Computed values

Formula & System & Theory & Remark & Piezoelectric strain constant d33 [pm/V] & Piezoelectric strain constant d31 [pm/V] & Piezoelectric strain constant d32 [pm/V] & Piezoelectric strain constant d15 [pm/V] & Piezoelectric strain constant d24 [pm/V] & Effective piezoelectric coefficient d33,f of a clamped film along c [pm/V] \\
\hline
Pca2₁ ZrO₂ with 6.25% Be on cation sites, compensated by vacancies on 3.12% of O sites & at zero stress, single quasirandom Zr₃₀Be₂O₆₂ supercell without domain walls, tensor axes: 1 long axis, 3 along P (P = 0 in fluorite) & r2SCAN & not checked against measurements & -0.7 & -3.3 & -2.4 & -3.1 & 8.2 & -2.36 \\